Computed values

low-density amorphous structure of InGaZnO4 at 5.24 grams per cubic centimetre, O atom (bonded to 2 In and 1 Ga; to 2 In and 2 Ga without the defect; 3.96 Å from the defect) at an O vacancy holding two H (charge +2; as one H on metal and a hydroxyl; the missing O was bonded to 1 In, 1 Ga and 1 Zn; nearest metals Ga at 1.6 Å, Zn at 2.0 Å, Zn at 3.0 Å, In at 3.0 Å and In at 3.6 Å) by r2SCAN (remark: such values missed their lab check; a learned potential made the glass) -> NQCC C_Q for ¹⁷O -2.58 MHz, quadrupolar asymmetry 0.58